First-principles data

[PBEsol] Ca2BiTaO6 in I4/m (remark: doubtful: it includes the strain energy of another functional's geometry): formation energy = -2.5 eV/atom
[LDA] ReCl6 in R-3, -2% uniaxial strain along [0001]: density of states within about 0.2 eV of the Fermi level = 0.730 states/eV per atom, largest spin moment on one atom = 0.000 μB